Sn₂ZrBa₃O₉ (P3̄m1, trigonal) was studied in r²SCAN, where its average phonon frequency of the Ba atoms equals 106 cm-1, its average phonon frequency of the Zr atoms equals 238 cm-1, its average phonon frequency of the Sn atoms equals 220 cm-1 and its average phonon frequency of the O atoms equals 380 cm-1.

YS2 (P21/c) was studied in r²SCAN, where its average phonon frequency of the Y atoms equals 139 cm-1 and its average phonon frequency of the S atoms equals 239 cm-1.

HgCu₂SiTeS₃ (Cm, monoclinic) was studied in r²SCAN, where its average phonon frequency of the Cu atoms equals 109 cm-1, its average phonon frequency of the Hg atoms equals 57 cm-1, its average phonon frequency of the Si atoms equals 356 cm-1, its average phonon frequency of the Te atoms equals 125 cm-1 and its average phonon frequency of the S atoms equals 259 cm-1.

Within r2SCAN+U, MnMgF₄ (P2₁/c, monoclinic) is found to have an average phonon frequency of the Mg atoms of 340 cm-1, an average phonon frequency of the Mn atoms of 203 cm-1 and an average phonon frequency of the F atoms of 287 cm-1.

Within r²SCAN, SnMgBi₂O₆ (R3, rhombohedral) is found to have an average phonon frequency of the Bi atoms of 100 cm-1, an average phonon frequency of the Mg atoms of 313 cm-1, an average phonon frequency of the Sn atoms of 212 cm-1 and an average phonon frequency of the O atoms of 394 cm-1.

Within r²SCAN, ZnGaON (Pca21) is found to have an average phonon frequency of the Zn atoms of 185 cm-1, an average phonon frequency of the Ga atoms of 243 cm-1, an average phonon frequency of the O atoms of 447 cm-1 and an average phonon frequency of the N atoms of 601 cm-1.

TiCr₂S₄ (C2/m, monoclinic) was studied in r²SCAN, where its average phonon frequency equals 241 cm-1, its Debye temperature from the mean phonon frequency equals 463 K, its largest gap in the vibrational density of states (VDOS) equals 0 cm-1, its zero-point energy (ZPE) equals 44.9 meV/atom and its specific heat at constant volume at 298 K equals 0.553 J/(g K).

Cu₃AgF₆ (C2/m, monoclinic) was studied in r²SCAN, where its average phonon frequency equals 210 cm-1, its Debye temperature from the mean phonon frequency equals 403 K, its largest gap in the vibrational density of states (VDOS) equals 0 cm-1, its zero-point energy (ZPE) equals 39.1 meV/atom and its specific heat at constant volume at 298 K equals 0.544 J/(g K).

Within r²SCAN, Ru₂LuBa₃O₉ (P6₃/mmc, hexagonal) is found to have an average phonon frequency of the Ba atoms of 94 cm-1, an average phonon frequency of the Lu atoms of 145 cm-1, an average phonon frequency of the Ru atoms of 267 cm-1 and an average phonon frequency of the O atoms of 385 cm-1.

SrBa₂Sb₂ (P3̄m1, trigonal) was studied in r2SCAN+rVV10, where its average phonon frequency of the Ba atoms equals 80 cm-1, its average phonon frequency of the Sr atoms equals 78 cm-1 and its average phonon frequency of the Sb atoms equals 90 cm-1.

Hf₃Ca₂S₈ (C2/m, monoclinic) was studied in r²SCAN, where its average phonon frequency of the Ca atoms equals 168 cm-1, its average phonon frequency of the Hf atoms equals 111 cm-1 and its average phonon frequency of the S atoms equals 243 cm-1.

Within r²SCAN, Na5UO6 (C2/m) is found to have an average phonon frequency of the Na atoms of 201 cm-1, an average phonon frequency of the U atoms of 164 cm-1 and an average phonon frequency of the O atoms of 346 cm-1.

Within r²SCAN, hessite (Ag₂Te) is found to have an average phonon frequency of the Ag atoms of 75 cm-1 and an average phonon frequency of the Te atoms of 94 cm-1.

Within r²SCAN, Tb2GeB2O8 (Pbcn) is found to have an average phonon frequency of the Tb atoms of 136 cm-1, an average phonon frequency of the Ge atoms of 312 cm-1, an average phonon frequency of the B atoms of 834 cm-1 and an average phonon frequency of the O atoms of 523 cm-1.

In₂BiSe₄I (Pnma, orthorhombic) was studied in r2SCAN+rVV10, where its average phonon frequency of the Bi atoms equals 76 cm-1, its average phonon frequency of the In atoms equals 115 cm-1, its average phonon frequency of the Se atoms equals 136 cm-1 and its average phonon frequency of the I atoms equals 76 cm-1.

Within r2SCAN+rVV10, GaInZnTe₄ (I4̄, tetragonal) is found to have an average phonon frequency of the Zn atoms of 133 cm-1, an average phonon frequency of the In atoms of 118 cm-1, an average phonon frequency of the Ga atoms of 161 cm-1 and an average phonon frequency of the Te atoms of 107 cm-1.

Within r²SCAN, Na₂K₄TeO₆ (P2₁/c, monoclinic) is found to have an average phonon frequency of the K atoms of 143 cm-1, an average phonon frequency of the Na atoms of 208 cm-1, an average phonon frequency of the Te atoms of 242 cm-1 and an average phonon frequency of the O atoms of 388 cm-1.

MnTl₂GeTe₄ (I4̄2m, tetragonal) was studied in r2SCAN+rVV10, where its average phonon frequency of the Tl atoms equals 38 cm-1, its average phonon frequency of the Mn atoms equals 144 cm-1, its average phonon frequency of the Ge atoms equals 174 cm-1 and its average phonon frequency of the Te atoms equals 90 cm-1.

ScYOSe₂ (P4/nmm, tetragonal) was studied in r²SCAN, where its average phonon frequency of the Y atoms equals 176 cm-1, its average phonon frequency of the Sc atoms equals 194 cm-1, its average phonon frequency of the O atoms equals 437 cm-1 and its average phonon frequency of the Se atoms equals 129 cm-1.

Within r²SCAN, Bi₂OS₂ (Cmc2₁, orthorhombic) is found to have an average phonon frequency of the Bi atoms of 82 cm-1, an average phonon frequency of the O atoms of 335 cm-1 and an average phonon frequency of the S atoms of 196 cm-1.

Ga₂TeSe₄ (I4/m, tetragonal) was studied in r2SCAN+rVV10, where its average phonon frequency of the Ga atoms equals 174 cm-1, its average phonon frequency of the Te atoms equals 94 cm-1 and its average phonon frequency of the Se atoms equals 147 cm-1.

Li2CaGeO4 (I-42m) was studied in r²SCAN, where its average phonon frequency of the Li atoms equals 443 cm-1, its average phonon frequency of the Ca atoms equals 205 cm-1, its average phonon frequency of the Ge atoms equals 300 cm-1 and its average phonon frequency of the O atoms equals 441 cm-1.

MgNa₄Ge₂Se₆ (C2, monoclinic) was studied in r²SCAN, where its average phonon frequency of the Na atoms equals 136 cm-1, its average phonon frequency of the Mg atoms equals 182 cm-1, its average phonon frequency of the Ge atoms equals 208 cm-1 and its average phonon frequency of the Se atoms equals 126 cm-1.

Na4Cd2Si3O10 (C2/c) was studied in r²SCAN, where its average phonon frequency of the Na atoms equals 202 cm-1, its average phonon frequency of the Cd atoms equals 128 cm-1, its average phonon frequency of the Si atoms equals 582 cm-1 and its average phonon frequency of the O atoms equals 476 cm-1.